| Crystal | Theory | Calculated minimum vertical band gap [eV] |
|---|---|---|
| tetragonal perovskite lead titanate | HISS | 4.511 |